{"formula": "AgCu₂GaS₄", "sg": "Pmn2₁", "case": "substitutional Cd on the Ga site, 1 out of 4", "xc": "HSEsol", "density of states within about 0.4 eV of the Fermi level [states/eV per atom]": 0.520}
{"formula": "Ag₈Cu (0001) surface", "sg": "P3̄1m", "case": "film 6.9 angstroms in thickness", "xc": "HSE03", "remark": "doubtful: it includes the strain energy of another functional's geometry", "surface energy [J/m2]": 0.76}
{"formula": "Ge₂As₂Te₅", "sg": "P3̄m1", "case": "substitutional Nb on the As site, 1 out of 8", "xc": "r2SCAN50", "remark": "doubtful", "calculated widest gap near the Fermi level [eV]": 1.194, "calculated gap between filled and empty levels [eV]": 1.194}
{"formula": "HfPd2Cu", "sg": "I4/mmm", "case": "(100) surface, 3.9 Å film", "xc": "r2SCAN+SOC", "remark": "doubtful", "density of states within about 0.2 eV of the Fermi level [states/eV per atom]": 0.921}
{"formula": "Mg₂CdZnTe₄", "sg": "Amm2", "case": "substitutional In on the Cd site, 1 out of 4", "xc": "r2SCAN meta-GGA", "substitution energy [eV]": 1.13}
{"formula": "Sc₂Pd₄ZnIn", "sg": "R3̄m", "case": "substitutional Mg on the Sc site, 1 out of 8", "xc": "r2SCAN+SOC", "density of states within about 0.4 eV of the Fermi level [states/eV per atom]": 0.494}
{"formula": "Li₃Hg₂In₃S₈", "sg": "P4̄", "xc": "vdW-DF2", "formation energy [eV/atom]": -1.06}
{"formula": "Cu₁₄AlSn", "sg": "Amm2", "case": "neutral Cu vacancy defect (site 7 of 7), 48 atoms per supercell, pure elements as reference", "xc": "PET-OMat-S (machine-learned potential)", "formation energy [eV]": 0.83}